Simulation summary

Formula, Symmetry, Case, Method, Remark, Result, experimental value
rhombohedral Hg₇S₅Se₂, R3m, -, GAM, doubtful: it includes the strain energy of another functional's geometry, energy of formation 0.1 eV per atom, -
trigonal Ni₂TaP₂, P3̄m1, -, HSE, -, volume 13 Å³ per atom, -
CsRbSb2F8, C2, -, r²SCAN, -, volume 21 Å³ per atom, -
hexagonal AuAl, P6̄m2, periodic 1/1 multilayer, HSE, -, calculated band gap 0.0 eV, "AuAl (monoclinic B31, P21/m): band gap 0 eV (metallic, no gap)"
trigonal V₆CN₂, P312, -, HSE, without LO-TO splitting, top optical phonon 738 cm⁻¹, -
InBiO4, Cmmm, -0.75% biaxial strain in the (001) plane, SevenNet-l3i5 (machine-learned potential), without LO-TO splitting, top optical phonon 610 cm⁻¹, -
orthorhombic V₂H, C222, -, PBEsol+DMFT, -, largest lasting moment of a d shell in the paramagnet 0.196 μB; largest instantaneous moment of a d shell 1.872 μB; mass enhancement of the quasiparticles 1.297, -
hcp Ru, P63/mmc, "+3% uniaxial strain along [0001], other dimensions held", DFT-LDA, -, "density of states within about 0.2 eV of the Fermi level 0.811 states/eV per atom; mean Fermi velocity 6.537 10⁵ m/s; uniaxial stress, positive in tension 20.26 GPa", -
cubic AlNiRuHf, F4̄3m, -, r²SCAN, without LO-TO splitting, top optical phonon 286 cm⁻¹, -
trigonal AlBP₂, P3m1, P = 3 GPa, r²SCAN, -, change in volume -2.591 %, -
cubic ZnIrBa₂O₆, Fm3̄m, P = 3 GPa, PBEsol+SOC, not the ground state, density of states within about 0.2 eV of the Fermi level 0.641 states/eV per atom; largest spin moment on one atom 0.002 μB, -
orthorhombic Rh₅Ti, Cmmm, -, r²SCAN, -, longest distance from Ti to its first shell of neighbours 2.709 Å, -